Calculated properties

Calculations on Rh on Si's site in 4H-SiC (P63mc) (4H polytype, charge -2, spin 3/2, on the hexagonal site of Si, about C3v symmetry, nucleus: Si with 4 C at 1.83 to 1.90 Å, 3.08 Å from the atom with the most spin, mean of 3 alike) with DD-PBE0 on HSE06 geometries (remark: the isotropic part lacks core polarization) yield a ²⁹Si isotropic hyperfine coupling constant of -3.55 MHz and an anisotropic ²⁹Si hyperfine constant b (A∥ = a + 2b) of 0.18 MHz.